Calculated properties

Q: What does PET-OMat-S (machine-learned potential) give for rhombohedral In₄GaP₃As₂ in R3m?
A: The energy of formation is -0.2 eV/atom.